| crystal | symmetry | system | functional | remark | electron work function [eV] |
|---|---|---|---|---|---|
| cubic GaAgScLa (110) | F-43m | film thickness 5.1 Å | DFT-PBEsol | - | 2.83 |
| IrAl3 | Cmcm | (001) surface, 4.2 Å film | DFT-r2SCAN | - | 4.42 |
| orthorhombic In2PdSc (001) | Cmcm | film thickness 14.5 Å | r²SCAN+D3(BJ)-ATM | - | 4.07 |
| AgY2Mg | - | slab cut parallel to the (110) plane, approximately 10 Å thick, with Cu on the outermost Ag sites | DFT-PBEsol | - | 3.57 |
| tetragonal Cu4PdPt5 (101) | P4/mmm | film thickness 10.8 Å | DFT-PBEsol | - | 5.14 |
| tetragonal PtIr2Fe (100) | I-4m2 | film thickness 7.6 Å | DFT-HSE06 | doubtful | 5.08 |
| trigonal Y3GeTe2 (10-10) | P-3m1 | film thickness 11.0 Å | DFT-HSE06 | - | 3.38 |
| cubic FeCaBa2O6 (110) | Fm-3m | film thickness 11.5 Å | DFT-r2SCAN | - | 4.88 |
| tetragonal RuV8 (101) | I4/mmm | film thickness 11.2 Å | N12 | - | 3.48 |
| FeIr2Pd | R3m | (11-20) surface, 8.1 Å film | DFT-PBEsol | - | 4.80 |
| tetragonal Zn2Hf3 (110) | P4/mmm | film thickness 4.6 Å | r²SCAN+SOC | - | 4.22 |
| Au2Al | Pnma | (001) surface, 17.7 Å film | HSEsol | - | 5.02 |
| AlZn2La3 | - | slab cut parallel to the (110) plane, approximately 13 Å thick, with In on the outermost Al sites | optPBE-vdW | - | 3.31 |
| tetragonal Al4ZnIr5 (110) | P4/mmm | film thickness 8.4 Å | GAM | - | 4.87 |
| monoclinic In3AuSr2 (010) | Cm | film thickness 4.9 Å | PBEsol+D3(BJ) | - | 3.32 |
| TaPt5 | Cmmm | (010) surface, 5.9 Å film | r²SCAN+SOC | - | 4.92 |
| tetragonal NbZr2CN2 (110) | I4/mmm | film thickness 9.0 Å | DFT-HSE06 | - | 2.40 |
| tetragonal ordered InP0.5As0.5 (110) | P4/mmm | film thickness 8.3 Å | PBEsol+D3(BJ) | - | 4.79 |
| tetragonal CuPtSc (100) | I4mm | film thickness 8.4 Å | MVS | - | 3.66 |
| L12 Cu3Ag (111) | Pm-3m | film thickness 4.3 Å | r²SCAN+rVV10 | doubtful | 4.74 |
| Cr2TeO6 | - | slab cut parallel to the (001) plane, approximately 9 Å thick, with Se on the outermost O sites | DFT-HSE06 | - | 4.74 |
| trigonal Zn2AgAu2Sr (11-20) | P-3m1 | film thickness 4.5 Å | DFT-HSE06 | doubtful | 3.71 |
| SnPtSc2 | - | slab cut parallel to the (110) plane, thickness ≈ 9 Å, indices referred to the ordered cell | MS-B86bl | - | 3.57 |
| tetragonal AuPtCa2 (110) | P4/mmm | film thickness 12.4 Å | HSE03 | doubtful | 2.91 |